Calculated properties

Q: What does rev-vdW-DF2 give for K2AgRhF6 (space group Fm-3m)?
A: The formation energy is -2.0 eV/atom.

Q: What does r2SCAN+SOC give for ZrPt2S2Se4 (space group Cm) (remark: doubtful: it includes the strain energy of another functional's geometry)?
A: The formation energy is -0.8 eV/atom.